When Be(Hf) in monoclinic HfO₂ in #14 (charge -1, spin 1/2, about C1 symmetry, nucleus: Hf with 7 O at 2.03 to 2.24 Å, 2.24 Å from the atom with the most spin) is calculated with PBEsol on HSE06 geometries (remark: this charge is never the stable one; the isotropic part lacks core polarization), the Hf-177 isotropic HFCC is -9.19 MHz and the ¹⁷⁷Hf anisotropic hyperfine parameter b (A∥ = a + 2b) is -0.47 MHz.